Calculated properties

Ti2SbO2 (I4/mmm)
functional: DFT (r2SCAN)
site magnetic moment (max.): 0.49 Bohr magnetons
saturation magnetisation μ_0M_s: 0.00 T
abs((N_↑ − N_↓)/(N_↑ + N_↓)) at EF: 0.00 %
E(lowest non-FM order) − E(FM): -38 meV per magnetic atom

ThGeS (I4/mmm)
functional: r²SCAN+rVV10
intermediate principal plasma energy normalized to the largest: 1
planar-surface αs: 52 %
light transmittance τv of a layer of thickness 10 nm under daylight illumination: 40 %
plasmonic quality factor −ε1/ε2 at 633 nm: 0.00
reflectance (633 nm): 40 %
difference in %R between polarizations (λ = 633 nm): 3 points